Computed values

- KAg2Cl3 [Immm], on the lattice of KNa2Cl3: PBEsol ⟨dNN⟩ 2.754 angstrom, mean bond length between the Ag site and its 6 nearest neighbours 2.848 angstrom
- NiAg [P4/mmm], on the lattice of NiCu: PBE ⟨dNN⟩ 2.506 angstrom, mean bond length between the Ag site and its 12 nearest neighbours 2.522 angstrom
- SnSi5 [Imm2], on the lattice of GeSi5: PBE ⟨dNN⟩ 2.342 angstrom, mean bond length between the Sn site and its 4 nearest neighbours 2.532 angstrom
- PbCdSeTe [R3m], +3% uniaxial strain along [11-20], other dimensions held: r2SCAN ⟨dNN⟩ 2.973 angstrom, shortest Pb–X distance (X in the first shell) 3.104 angstrom, distance from lead to the furthest atom in its first coordination sphere 3.263 angstrom
- RbLaHfZrO6 [Cm], +4.5% shear strain between [010] and [001]: PBE ⟨dNN⟩ 2.194 angstrom, shortest Hf–X distance (X in the first shell) 2.051 angstrom, distance from hafnium to the furthest atom in its first coordination sphere 2.141 angstrom
- TaAsI [P-6m2], on the lattice of TaPI: r2SCAN+D3(BJ) ⟨dNN⟩ 2.675 angstrom, average As-site bond length (first coordination sphere) 2.619 angstrom
- SnSSe, isolated sheet, +2.4% biaxial strain in its plane: PBEsol ⟨dNN⟩ 2.651 angstrom, height difference Δz between the highest and lowest atoms 2.999 angstrom, shortest S–X distance (X in the first shell) 2.622 angstrom, distance from sulfur to the furthest atom in its first coordination sphere 2.622 angstrom
- PbSnBi2 [R3m], on the lattice of PbSnSb2: PBE+D3(BJ) ⟨dNN⟩ 2.948 angstrom, average Bi-site bond length (first coordination sphere) 2.971 angstrom
- Ba2TiSnO6 [P4mm], on the lattice of Pb2TiSnO6: LDA ⟨dNN⟩ 2.101 angstrom, mean bond length between the Ba site and its 8 nearest neighbours 2.800 angstrom
- Ta2Zr2C3Si [R3m], on the lattice of Ta2Nb2C3Si: LDA ⟨dNN⟩ 2.242 angstrom, average Zr-site bond length (first coordination sphere) 2.243 angstrom
- Si2GeO6 [C2], +3% biaxial strain in the (001) plane, other dimensions held: PBE ⟨dNN⟩ 1.647 angstrom, shortest Si–X distance (X in the first shell) 1.630 angstrom, distance from silicon to the furthest atom in its first coordination sphere 1.638 angstrom
- tin dioxide [P3121]: LDA (remark: doubtful) ⟨dNN⟩ 1.947 angstrom, mean bond length between the Sn site and its 4 nearest neighbours 1.956 angstrom
- barium manganate(V) [R-3m], +1.5% uniaxial strain along [0001], other dimensions held: PBEsol ⟨dNN⟩ 1.915 angstrom, shortest Mn–X distance (X in the first shell) 1.678 angstrom, distance from manganese to the furthest atom in its first coordination sphere 1.700 angstrom
- IrCo4Al7 [Pmmm], +1% biaxial strain in the (001) plane, other dimensions held: PBE ⟨dNN⟩ 2.439 angstrom, shortest Co–X distance (X in the first shell) 2.406 angstrom, distance from cobalt to the furthest atom in its first coordination sphere 2.767 angstrom
- CoSb2Te4, isolated sheet, +0.75% biaxial strain in its plane: PBE ⟨dNN⟩ 2.857 angstrom, height difference Δz between the highest and lowest atoms 10.38 angstrom, shortest Sb–X distance (X in the first shell) 2.971 angstrom, distance from antimony to the furthest atom in its first coordination sphere 3.232 angstrom
- Nb2SiS [Imm2], on the lattice of Nb2GeS: PBEsol ⟨dNN⟩ 2.532 angstrom, mean bond length between the Si site and its 6 nearest neighbours 2.581 angstrom
- Ti2SiGe [Pmmm], +1.5% shear strain between [010] and [001]: PBEsol ⟨dNN⟩ 2.616 angstrom, shortest Ti–X distance (X in the first shell) 2.616 angstrom, distance from titanium to the furthest atom in its first coordination sphere 2.897 angstrom
- Ti2WNiSi4 [Pm], +2.4% biaxial strain in the (001) plane, other dimensions held: PBEsol ⟨dNN⟩ 2.419 angstrom, shortest W–X distance (X in the first shell) 2.591 angstrom, distance from tungsten to the furthest atom in its first coordination sphere 3.266 angstrom
- ordered W0.5Mo0.5STe [P-6m2], +1.5% shear strain between [11-20] and [0001]: PBE+D3(BJ) ⟨dNN⟩ 2.565 angstrom, shortest Te–X distance (X in the first shell) 2.688 angstrom, distance from tellurium to the furthest atom in its first coordination sphere 2.691 angstrom
- Hf2Ge [I4/mcm], +3% biaxial strain in the (100) plane, other dimensions held: r2SCAN ⟨dNN⟩ 2.810 angstrom, shortest Ge–X distance (X in the first shell) 2.713 angstrom, distance from germanium to the furthest atom in its first coordination sphere 2.883 angstrom
- Ti2W3 [Fmmm], -2.25% biaxial strain in the (010) plane, other dimensions held: r2SCAN ⟨dNN⟩ 2.668 angstrom, shortest W–X distance (X in the first shell) 2.663 angstrom, distance from tungsten to the furthest atom in its first coordination sphere 2.737 angstrom
- ordered Y3Sc0.5Al0.5N4 [P2/m], +1.5% uniaxial strain along [100], other dimensions held: PBEsol ⟨dNN⟩ 2.343 angstrom, shortest Sc–X distance (X in the first shell) 2.281 angstrom, distance from scandium to the furthest atom in its first coordination sphere 2.353 angstrom
- CaZrO2Se [Amm2], on the lattice of CaTiO2Se: PBE ⟨dNN⟩ 2.290 angstrom, mean bond length between the Zr site and its 2 nearest neighbours 2.008 angstrom
- SnGeSi14 [P-42m], +4.5% uniaxial strain along [001], other dimensions held: r2SCAN ⟨dNN⟩ 2.414 angstrom, shortest Si–X distance (X in the first shell) 2.399 angstrom, distance from silicon to the furthest atom in its first coordination sphere 2.566 angstrom
- CsPbCl2Br perovskite [P4/mmm], -3% uniaxial strain along [100], other dimensions held: PBEsol ⟨dNN⟩ 3.024 angstrom, shortest Br–X distance (X in the first shell) 2.951 angstrom, distance from bromine to the furthest atom in its first coordination sphere 2.951 angstrom
- GaScO3 [C2/m], on the lattice of GaAlO3: PBEsol ⟨dNN⟩ 1.917 angstrom, mean bond length between the Sc site and its 4 nearest neighbours 1.926 angstrom
- La2SSe2 [P-6m2], +2.4% biaxial strain in the (10-10) plane, other dimensions held: PBE ⟨dNN⟩ 2.972 angstrom, shortest S–X distance (X in the first shell) 2.706 angstrom, distance from sulfur to the furthest atom in its first coordination sphere 2.709 angstrom
- CsRbLi4Cl6 [C2/m], +1% biaxial strain in the (001) plane, other dimensions held: PBE ⟨dNN⟩ 2.598 angstrom, shortest Rb–X distance (X in the first shell) 3.451 angstrom, distance from rubidium to the furthest atom in its first coordination sphere 4.473 angstrom
- Sc3Al2N5 [Immm], +3% shear strain between [100] and [001]: PBEsol ⟨dNN⟩ 2.074 angstrom, shortest Sc–X distance (X in the first shell) 2.149 angstrom, distance from scandium to the furthest atom in its first coordination sphere 2.237 angstrom
- PtInAl [F-43m], +3.6% biaxial strain in the (001) plane, other dimensions held: PBEsol ⟨dNN⟩ 2.730 angstrom, shortest Pt–X distance (X in the first shell) 2.730 angstrom, distance from platinum to the furthest atom in its first coordination sphere 2.730 angstrom
- AuAl3 [Fm-3m], on the lattice of AuGa3: PBE ⟨dNN⟩ 2.893 angstrom, mean bond length between the Al site and its 8 nearest neighbours 2.893 angstrom
- MnFeCo2 [P4mm], +1% uniaxial strain along [100], other dimensions held: PBEsol (remark: doubtful) ⟨dNN⟩ 2.427 angstrom, shortest Co–X distance (X in the first shell) 2.427 angstrom, distance from cobalt to the furthest atom in its first coordination sphere 2.472 angstrom